Simulation summary

monoclinic bismuth gallium selenide (BiGaSe<sub>3</sub>) (#11) by r2SCAN → E<sub>f</sub> -0.53 eV atom⁻¹
triclinic ordered CuGa<sub>0.5</sub>Al<sub>0.5</sub>Se<sub>0.5</sub>S<sub>1.5</sub> (#1) by strained cells' stresses (r2SCAN) → longitudinal modulus C<sub>L</sub> as entered in AMSET 133 GPa
cubic ScZrRu<sub>2</sub> intermetallic (#225) by r2SCAN → 300 K resistivity of 8-nm-wide square nanowires from r2SCAN, corrected for spin-orbit interaction where applicable 17.4 μΩ-cm, Drude relaxation time at 300 K (r2SCAN, with any spin-orbit correction) 32.3 fs, r2SCAN Ziman electron-phonon resistivity at 77 K, SOC-corrected where applicable 0.60 μΩ-cm, r²SCAN intraband plasma frequency with spin-orbit coupling correction, if any 5.92 eV, phonon-limited temperature coefficient of resistivity α (300 K) 0.370 % per K, r2SCAN electrical resistivity anisotropy ratio (max/min, including any SOC correction) 1.00
trigonal Sr<sub>2</sub>SCl<sub>2</sub> (#164) by HSE06+D3 → mean atomic volume 27.4 Å^3/atom
rock-salt PrN by r2SCAN+rVV10 → density 7.32 g/cc, energy above the lowest-energy combination of other phases -249 meV atom⁻¹; vs measured: density = 7.49 g/cm³ (cubic, theoretical (fully dense) density)
monoclinic bismuth indium sulfide (BiInS<sub>3</sub>) (#11) by r2SCAN+rVV10 → magnetic moment per atom 0.00 μ_B/atom
hexagonal scandium osmium boride (ScOs<sub>3</sub>B<sub>2</sub>) (#191) by r2SCAN → E<sub>f</sub> -0.34 eV atom⁻¹
NiNb2Te2O10 (P-1) by r2SCAN+U → K<sub>0</sub> 69 GPa